Simulation summary

r2SCAN+rVV10 run on Br₂ on (1×1)-H/Ru(0001), H at fcc sites, coverage 0.99 per nm², intact (remark: at best metastable, as a reacted form is lower in r2SCAN+rVV10) finished: Bader charge on the adsorbate (net, positive for electron loss) = -0.15 e, work function shift upon adsorption = 0.59 eV
DFT-r2SCAN run on amorphous In-Zn oxide (In:Zn = 1:3), Zn atom (bonded to 4 O; 3.57 Å from the defect) at an O vacancy holding one H (charge -1; as H on metal; the missing O was bonded to 1 In and 3 Zn; nearest metals Zn at 1.5 Å, Zn at 1.8 Å, In at 2.0 Å, Zn at 2.5 Å and Zn at 3.1 Å) (remark: such values missed their lab check; a learned potential made the glass; it may ionize in a larger cell; metals trap two of the electrons, and in HSE06 such forms are almost never as stable as charge +1) finished: C_Q (e²qQ/h) of ⁶⁷Zn = 15.6 MHz, ηQ = 0.53
ωB97M-V//ωB97X-D3(BJ) run on gaseous SnCl4(NHMe2), name: tetrachloro(dimethylamine)tin finished: Cl(3p) character of the attached electron's orbital at the anion's equilibrium geometry = 43 %, Sn(5s) character of the attached electron's orbital at the anion's equilibrium geometry = 36 %, Sn(5p) character of the attached electron's orbital at the anion's equilibrium geometry = 10 %, N(2p) character of the attached electron's orbital at the anion's equilibrium geometry = 5 %, root-mean-square orbital radius r_rms of the excess electron (relaxed anion) = 2.4 Å
ωB97M-V/SMD//B3LYP-D4 run on OH⁻ attack on a Si(OH)F₂-OSiH₃ cluster representing SiO₂ with Si–O bond rupture in aqueous medium, 3 further explicit waters, etchant at 1 mol/L, associative path (remark: this method missed its lab check) finished: in vacuo electronic energy contribution to the free energy of activation at 25 °C = 46.6 kJ mol⁻¹, continuum solvation contribution to the Gibbs energy of activation at 25 °C = 18.0 kJ mol⁻¹, contribution of the zero-point energy change to the free energy of activation at 25 °C = -5.6 kJ mol⁻¹, thermal enthalpy correction to ΔG‡ (excluding ZPE) at 25 °C = -3.1 kJ mol⁻¹, ΔG‡ − ΔH‡ at 25 °C (entropic term, −TΔS‡) = 6.2 kJ mol⁻¹
transition-state theory on HSE06-D3(BJ)//r2SCAN+rVV10 run on Ge(100)-(2×1):H, one H per surface dimer atom, reaction Ge-H* + Hf(NEtMe)4 → Ge-Hf(NEtMe)3* + HNEtMe (ligand exchange on a hydrogen-ended surface), 1.28 nm² cell (remark: not checked against measurements; a lower path may exist) finished: log10(k/s⁻¹) from the adsorbed state at 100 °C = 7.7, log10(k/s⁻¹) from the adsorbed state at 200 °C = 8.7, log10(k/s⁻¹) from the adsorbed state at 300 °C = 9.3, log10(k/s⁻¹) from the adsorbed state at 400 °C = 9.8
DFT-r2SCAN run on Cu-Au compound Cu₃Au (Pm-3m, cubic), coherent twin boundary with (111) as the twin plane (remark: rough) finished: excess volume per unit fault area, ΔV/A = 0.01 Å
PBEsol ΔSCF on r2SCAN+rVV10 geometries run on bare monoclinic ZrO2(-111), surface Zr atom (bonded to 6 O, and to O of the adsorbate; 1.3 Å below the adsorbate-free surface's top heavy atom) beside intact adsorbed MeOH, coverage 0.75 per nm² (remark: its lab check passed, but had no case like this; its calibration, in a metal, may not carry over; less sure for a transition metal in a compound) finished: Zr 3d5/2 XPS binding energy referred to the vacuum level of the surface before adsorption and calibrated to a single measured peak = 186.47 eV
LAK on r2SCAN geometries run on amorphous indium gallium zinc oxide with an atomic ratio of In:Ga:Zn = 4:1:1, In atom (bonded to 6 O at 2.09 to 2.32 Å), defect-free, quenched sample 2 (remark: such values missed their lab check, which had only other elements; a learned potential made the glass; the sign means little, as η is near 1) finished: indium-115 quadrupolar coupling C_Q = 258 MHz
r2SCAN-D4//ωB97X-D3(BJ) run on gaseous TiClBr2, name: dibromochlorotitanium finished: ionization energy without geometry relaxation = 8.64 eV
PBEsol on HSE06 geometries run on IGZO (InGaZnO₄) (P2/m, monoclinic), sulfur dopant on an oxygen site (S_O), Ga and Zn ordered in rows, charge +3, spin 1/2, on the O site with 3 In and 1 Zn at a mean 2.12 Å, about C1 symmetry, nucleus: S with 1 O at 1.63 Å, 1 Zn at 2.37 Å and 1 In at 2.49 Å, part of the defect and with the most spin (remark: this charge is never the stable one) finished: CQ(³³S) = 42.3 MHz, Voronoi spin population of the atom = 0.442 electrons
r2SCAN+rVV10//rev-vdW-DF2 run on the reaction [CH3][N]1[SiH]2[N]([CH3])[C]12[CH3]* → cyclo[C(CH3)N(CH3)SiHN(CH3)]* on Ir(111) (remark: the same calculation in rev-vdW-DF2 missed its lab check; a pose with a barely broken bond is lower; it probably has a faster way to split; further bonds break past the saddle) finished: Ea from the adsorbed reactant = 0.34 eV
transition-state theory on CCSD(T)//PBE0-D3(BJ) run on gas-phase reaction SiHCl3 + NH3 → SiHCl2(NH2) + HCl (remark: not checked against measurements; the barrier from the reactants' complex may be much higher) finished: common logarithm of the pseudo-unimolecular rate constant in s⁻¹ at 200 °C with the co-reactant at 100 Pa = -4.1, common logarithm of the pseudo-unimolecular rate constant in s⁻¹ at 300 °C with the co-reactant at 100 Pa = -2.9, common logarithm of the pseudo-unimolecular rate constant in s⁻¹ at 400 °C with the co-reactant at 100 Pa = -2.1